Computed values

AmPN₃ (C222₁) by r2SCAN => avg. Bader charge (Am) 2.13 e, avg. Bader charge (P) 3.57 e, avg. Bader charge (N) -1.90 e
VRh6Ge (P4/mmm) by r2SCAN => abs(C_Q) for Ge 2.02 MHz, highest-frequency Ge NQR line 0.336 MHz
CaFe₂P₂ (I4/mmm) by r2SCAN => orbital-resolved DOS at E_F for Ca 3d (eV⁻¹ per Ca atom) 0.040, orbital-resolved DOS at E_F for Fe 3d (eV⁻¹ per Fe atom) 0.20, orbital-resolved DOS at E_F for P 3p (eV⁻¹ per P atom) 0.036
Sc₇SiS₅ (Cmcm) by r2SCAN => CIELAB lightness L* 71, CIE 1976 a* coordinate 7, colour coordinate b* 13, CIELAB chroma C* 15
YScIr (P-62m) by r2SCAN => unscreened Drude ħω_p 2.59 eV, lowest unscreened intraband plasma energy over electric-field directions 2.47 eV, ħω of the lowest plasmon 12.61 eV, percentage of solar radiation absorbed by an opaque slab 49 %, daylight transmission at 10 nm thickness 29 %, energy width ΔE of the hyperbolic window 0.00 eV
Cs₂K₂SI₂ (I4/mmm) by r²SCAN+rVV10 => energy separation between the two highest valence bands 0.00 eV
C₁₀H₁₂Cl₂N₂Si (C2/c) by r²SCAN+rVV10 => principal EFG component V_zz at the N site -4.77 ×10²¹ V/m², η_Q(N) 0.01, abs(C_Q) for N 2.36 MHz, highest-frequency N NQR line 1.77 MHz, principal EFG component V_zz at the Si site -12.0 ×10²¹ V/m², η_Q(Si) 0.22
wurtzite MgO (P6₃mc) by r²SCAN shifted to the HSE06 gap => n_∞ 1.63, clamped-ion dielectric permittivity ε(∞) 2.67, index of refraction at 589 nm 1.65, static electronic birefringence 0.014, birefringence at 589 nm 0.016, Abbe value 45 [measured: MgO (Fm-3m): electronic permittivity = 2.95 (table mostly at 300 K); MgO (fcc, Fm-3m): refractive index = 1.736 (at 589 nm)]
YAlSe₃ (Pm) by r²SCAN+rVV10 => stiffness coefficient c46 3.6 GPa
KNaOsF6 (P312) by r²SCAN shifted to the HSE06 gap => calculated onset energy in excess of the band gap E_g 0.03 eV, photon energy at which the direct absorption coefficient reaches 10 μm⁻¹ 7.08 eV, α_direct at λ = 589 nm 0.00 per μm, ideal PCE at 0.5 μm absorber thickness (direct transitions only) 2.7 %
Ag₆Si (P4/mmm) by r2SCAN (remark: metallic, and in good metals electrons carry most of the heat) => bulk/shear modulus ratio 3.83, longitudinal acoustic velocity 3.81 km/s, transverse sound velocity 1.68 km/s, average elastic wave velocity v_m 1.89 km/s, Debye temperature θ_D 216 K, minimum lattice thermal conductivity κ_min 0.59 W m⁻¹ K⁻¹
Sc₅P₃ (P6₃/mcm) by r2SCAN => orbital-resolved DOS at E_F for Sc 3d (eV⁻¹ per Sc atom) 0.92, orbital-resolved DOS at E_F for P 3p (eV⁻¹ per P atom) 0.062
V₂SiO₄ (Pnma) by HSE06 => calculated direct gap E_g^dir 3.14 eV
Tm₃Ni₇B₂ (P6₃/mmc) by r2SCAN => Re(ε) at 633 nm -4.8, imaginary part of the dielectric function at 633 nm 23
Ca₂LaNi (Amm2) by r2SCAN => energy width ΔE of the hyperbolic window 0.00 eV, average interband ε₂ between 800 and 2500 nm 34
Sr₅FeMo₄O₁₅ (P1) by r²SCAN+U shifted to the HSE06 gap => n_∞ 2.67, clamped-ion dielectric permittivity ε(∞) 7.14, index of refraction at 589 nm 2.73, static electronic birefringence 0.077, birefringence at 589 nm 1.255, photon energy at which the direct absorption coefficient reaches 1 μm⁻¹ 1.41 eV
GdRhTe (F-43m) by r2SCAN => electron effective mass for density of states calculations 0.14 m_0, electron effective density of states (Nc) at 300 K 1.3e+18 per cm³, ΔE to next CB (same spin) 0.71 eV, energy offset to the CBM of the other spin channel 0.34 eV, m_h 0.26 m_0, m_h* (DOS) 0.50 m_0
Li₂SrGeTe₄ (I-42m) by HSE06 => calculated band gap 0.74 eV
KAlWO₅ (C2/c) by r2SCAN => calculated band gap 3.03 eV
SrIn₂Se₄ (I422) by r²SCAN+rVV10 shifted to the HSE06 gap => calculated onset energy in excess of the band gap E_g 0.08 eV, photon energy at which the direct absorption coefficient reaches 10 μm⁻¹ 3.20 eV, α_direct at λ = 589 nm 0.00 per μm, ideal PCE at 0.5 μm absorber thickness (direct transitions only) 8.3 %
S₂Br₂ (Aea2) by HSE06 => calculated band gap 2.88 eV
FePt₁₅Zn₄ (P4/mmm) by r2SCAN => avg. Bader charge (Fe) 1.06 e, avg. Bader charge (Pt) -0.29 e, avg. Bader charge (Zn) 0.81 e
Hf3CoCu2Al3 (P-62m) by r2SCAN => density of states at the Fermi energy including spin-orbit interaction 0.59 per eV per atom, spin-orbit-corrected cohesive energy E_coh 5.07 eV atom⁻¹
CsKNaCl₃ (P2₁/m) by r²SCAN+rVV10 => hole effective mass along the a axis 0.90 m_0, hole eff. mass (b direction) 11 m_0